Computed values

unsupported 6-cation-layer ZrO<sub>2</sub> (101) slab cleaved from the tetragonal P42/nmc phase, indexed on a 3.6 × 3.6 × 5.2 Å cell, clean, co-doped with 1 Al for Zr and 1 F for O per 45 Å² cell in the outermost cation layer
functional: r²SCAN on r²SCAN+rVV10 geometries
remark: the same calculation in r2SCAN+rVV10 missed its lab check
segregation energy relative to the film center (negative = favorable): -0.996 eV per Al

a free-standing (101) film of 6 cation layers cut from tetragonal (P42/nmc) HfO2, indexed on a 3.6 × 3.6 × 5.2 Å cell, with 2 H2O taken up on each face, doped with 1 Al for Hf and 1 interstitial H per 45 Å² cell, dopants in the second cation layer at the face with the lower vacuum level before doping
functional: r²SCAN+rVV10
remark: this method missed its lab check; the doped film is only metastable; the doped film is only metastable with the dopants in the middle
segregation energy relative to the film center (negative = favorable): -0.396 eV per Al

free-standing 6-cation-layer film of hexagonal P-3m1 La<sub>2</sub>O<sub>3</sub> with (0001) faces, 2×2 periodicity, unpassivated, Al substituted for La at 1 per 53 Å² cell in cation layer 2 from the surface, orientation indexed to a = 3.9 Å, b = 3.9 Å, c = 6.1 Å
functional: PBEsol on r²SCAN+rVV10 geometries
remark: the same calculation in r2SCAN+rVV10 missed its lab check
segregation energy relative to the film center (negative = favorable): -0.187 eV per Al